RPBE//rev-vdW-DF2 run on the reaction SiH3F* → SiH2F* + H* on Mo(321) (remark: it probably has a faster way to split) finished: activation barrier from the adsorbed reactant = 0.01 eV, energy of the transition state relative to the gas-phase reactant = -1.73 eV
rev-vdW-DF2 run on elementary step SiBrCl₂* + * → SiCl₂* + Br* on TaSi₂(101̄2) with Si termination (remark: this method missed its lab check) finished: activation barrier from the adsorbed reactant = 0.16 eV
RPBE//rev-vdW-DF2 run on surface reaction CH₃CH₂CH₂CH₂_ads → CH₃CH₂CHCH₂_ads + H_ads on single-crystal Ru(0001) finished: activation barrier from the adsorbed reactant = 0.23 eV
r2SCAN+rVV10//rev-vdW-DF2 run on reaction Al(MeCp)Cl* → AlCl* + (MeCp)* on Al/Sc-terminated Al3Sc(111) (remark: the same calculation in rev-vdW-DF2 missed its lab check; the saddle is mainly another motion than the bond's breaking) finished: activation barrier from the adsorbed reactant = 0.27 eV
RPBE//rev-vdW-DF2 run on surface reaction HN(CH₃)₂(ad) → N(CH₃)₂(ad) + H(ad) on the Si termination of tetragonal MoSi₂(112) in the presence of preadsorbed Si (14.5 atoms per nm²), simulation cell of 1.24 nm² in the surface plane (remark: the surface itself rearranges; the layer rearranges into a higher form than its reference, and a lower one may exist; the layer is metastable) finished: activation barrier from the adsorbed reactant = 0.72 eV
r2SCAN+rVV10//rev-vdW-DF2 run on the reaction AlH2I* → AlHI* + H* on Al/Ir-terminated IrAl(110) (remark: the same calculation in rev-vdW-DF2 missed its lab check; a bond is so stretched that an adsorbate may be little more than its pieces) finished: activation barrier from the adsorbed reactant = 0.12 eV
optB88-vdW//rev-vdW-DF2 run on reaction Ti(N(CH3)2)2Cp(NH)* → Ti(N(CH3)2)2CpN* + H* on N/Ti-terminated TiN(100) (remark: the same calculation in rev-vdW-DF2 missed its lab check) finished: activation barrier from the adsorbed reactant = 1.59 eV
optB88-vdW//rev-vdW-DF2 run on CCHCH₂CCCHCHC* fragmentation step giving CHCCCH₂CHC* + CHC* on an Rh(211) slab (remark: the same calculation in rev-vdW-DF2 missed its lab check) finished: activation barrier from the adsorbed reactant = 1.29 eV
r2SCAN+rVV10//rev-vdW-DF2 run on splitting of cyclo[CH(SiCl₃)CHCHCHCH] into cyclo[CH(SiCl₂)CHCHCHCH] and atomic chlorine on silicon-terminated IrSi(011) (all species adsorbed, axes b < a < c) (remark: the same calculation in rev-vdW-DF2 missed its lab check; the barrier may be too low, as DFT didn't follow the whole path) finished: activation barrier from the adsorbed reactant = 1.67 eV, energy of the transition state relative to the gas-phase reactant = -0.55 eV
optB88-vdW//rev-vdW-DF2 run on reaction Ni(Me-amd)* → Ni(CH3NC(CH3)NCH2)* + H* on Ni(111), Me-amd: N,N'-dimethylacetamidinate (remark: the same calculation in rev-vdW-DF2 missed its lab check) finished: activation barrier from the adsorbed reactant = 0.78 eV
rev-vdW-DF2 run on formation of Mo(NH₂)* and (CH₃)₃CNH₂* from Mo((CH₃)₃CNH₂)(NH₂)* on the Mo/N-terminated (001) facet of β-phase Mo₂N (remark: this method missed its lab check; an earlier saddle may be higher) finished: activation barrier from the adsorbed reactant = 0.89 eV
RPBE//rev-vdW-DF2 run on surface dissociation step CH₂NH₂* + * → CH₂NH* + H* on Al/Co-terminated CoAl(110) finished: activation barrier from the adsorbed reactant = 0.90 eV
optB88-vdW//rev-vdW-DF2 run on the reaction SiCl2F* → SiCl2* + F* on Si-terminated Mo3Si(110) (remark: the same calculation in rev-vdW-DF2 missed its lab check) finished: activation barrier from the adsorbed reactant = 0.67 eV
optB88-vdW//rev-vdW-DF2 run on reaction SiI* → I* + Si* on Si-terminated ZrSi2(021) (axes c < a < b) (remark: the same calculation in rev-vdW-DF2 missed its lab check) finished: activation barrier from the adsorbed reactant = 0.39 eV
rev-vdW-DF2 run on surface reaction CH₃CHCHCH₂_ads → CH₂CHCHCH₂_ads + H_ads on single-crystal Ir(111) (remark: this method missed its lab check) finished: activation barrier from the adsorbed reactant = 0.55 eV
rev-vdW-DF2 run on elementary step CH₃CC* + * → CH₂CC* + H* on CoSi₂(111) with Si termination (remark: this method missed its lab check) finished: activation barrier from the adsorbed reactant = 1.53 eV
rev-vdW-DF2 run on cleavage of hydrogen from surface-bound CH₃NH, with CH₂NH and H both staying adsorbed, on tetragonal WSi₂(112) terminated by silicon (remark: this method missed its lab check) finished: activation barrier from the adsorbed reactant = 1.22 eV
rev-vdW-DF2 run on surface reaction CH₃OH_ads → CH₃O_ads + H_ads on single-crystal W(110) (remark: this method missed its lab check) finished: activation barrier from the adsorbed reactant = 0.32 eV, energy of the transition state relative to the gas-phase reactant = -0.58 eV
r2SCAN+rVV10//rev-vdW-DF2 run on Hf(NH)Br₂* → HfBr₂* + NH* on Hf/N-terminated HfN(100) (remark: the same calculation in rev-vdW-DF2 missed its lab check; the program warned about an electronic state) finished: activation barrier from the adsorbed reactant = 2.11 eV
rev-vdW-DF2 run on reaction Ru(acac)3* → Ru(acac)2* + acac* on Ru/Si-terminated CsCl-type RuSi(110), acac: acetylacetonate (remark: this method missed its lab check; DFT didn't follow the whole path) finished: activation barrier from the adsorbed reactant = 0.45 eV, energy of the transition state relative to the gas-phase reactant = -0.79 eV
optB88-vdW//rev-vdW-DF2 run on the reaction CH3CH2CH2CH* → CH3CH2CH2C* + H* on Co(0001) (remark: the same calculation in rev-vdW-DF2 missed its lab check) finished: activation barrier from the adsorbed reactant = 0.13 eV
optB88-vdW//rev-vdW-DF2 run on reaction Ta(CH3C(CH2)(CH3)N)(N(CH3)2)3* → Ta(N(CH3)2)3* + CH3C(CH2)(CH3)N* on Al-terminated Al3Ta(110) (remark: the same calculation in rev-vdW-DF2 missed its lab check) finished: activation barrier from the adsorbed reactant = 2.17 eV
RPBE//rev-vdW-DF2 run on Ta(NH₃)Br₄* dissociation into TaBr₄* + NH₃* on the nitrogen-terminated (101̄1) surface of ε-TaN finished: activation barrier from the adsorbed reactant = 1.14 eV
rev-vdW-DF2 run on dissociation of Al(CH₃CH(CH₂)CH₃)3Cl* into Al(CH₃CH(CH₂)CH₃)3* and Cl* on Al/Rh-terminated RhAl(110) (remark: this method missed its lab check; the barrier may be too low, as DFT didn't follow the whole path) finished: activation barrier from the adsorbed reactant = 0.42 eV
optB88-vdW//rev-vdW-DF2 run on the reaction CCCCC* → CCCC* + C* on Al-terminated RuAl(100) (remark: the same calculation in rev-vdW-DF2 missed its lab check; a much lower path may exist) finished: activation barrier from the adsorbed reactant = 2.04 eV
optB88-vdW//rev-vdW-DF2 run on *Al(CH₃CH(CH₂)CH₃)2(Me-amd) → *Al(CH₃CH(CH₂)CH₃)2 + *Me-amd over NiAl(110) (Al/Ni-terminated), Me-amd: N,N'-dimethylacetamidinate (remark: the same calculation in rev-vdW-DF2 missed its lab check) finished: activation barrier from the adsorbed reactant = 0.24 eV, energy of the transition state relative to the gas-phase reactant = -1.41 eV
RPBE//rev-vdW-DF2 run on *Al(CH₃)F → *AlF + *CH₃ on the Al-terminated (110) facet of Al₃Ti (remark: the top lies below the separated reactants or products) finished: activation barrier from the adsorbed reactant = 0.53 eV
optB88-vdW//rev-vdW-DF2 run on the reaction CH2CHCHN(CH2)CH2* → CH2NCH2* + CH2CHCH* on Si-terminated NiSi2(111) (remark: the same calculation in rev-vdW-DF2 missed its lab check) finished: activation barrier from the adsorbed reactant = 1.39 eV
r2SCAN+rVV10//rev-vdW-DF2 run on reaction N2* → 2 N* on Si-terminated MnP-type RhSi(011) (axes b < a < c) (remark: the same calculation in rev-vdW-DF2 missed its lab check; a much lower path may exist) finished: activation barrier from the adsorbed reactant = 3.20 eV, energy of the transition state relative to the gas-phase reactant = 3.07 eV
r2SCAN+rVV10//rev-vdW-DF2 run on the reaction CH3NH* → CH3N* + H* on Cu(111) (remark: the same calculation in rev-vdW-DF2 missed its lab check) finished: activation barrier from the adsorbed reactant = 1.29 eV
optB88-vdW//rev-vdW-DF2 run on reaction AlH(Cp)* → Al(Cp)* + H* on Al-terminated γ-TiAl(110) (remark: the same calculation in rev-vdW-DF2 missed its lab check) finished: activation barrier from the adsorbed reactant = 0.51 eV